Computed values

Compound	Space group	Functional	V/N [Å³/atom]
Al$_2$CuV	No. 123	DFT (LDA)	12.9